crystal & space group & method & highest polar longitudinal frequency [cm-1] \\
\hline
CsB3O5 & P212121 & r2SCAN & 1532 \\
monoclinic AgBi(CO3)2 & No. 15 & r2SCAN & 1626 \\
orthorhombic CsTbSiS4 & No. 19 & r2SCAN and r2SCAN+rVV10 & 588 \\
trigonal Li3LaAs2 & No. 164 & r2SCAN & 412 \\
tetragonal Ag6TaVSe8 & No. 115 & r2SCAN and r2SCAN+rVV10 & 314 \\
tetragonal MgCd2ZnSe4 & No. 82 & r2SCAN and r2SCAN+rVV10 & 313 \\
tetragonal Ca4GeSe5 & No. 79 & r2SCAN and r2SCAN+rVV10 & 259 \\
Ge5F12 & P21/c & r2SCAN and r2SCAN+rVV10 & 693 \\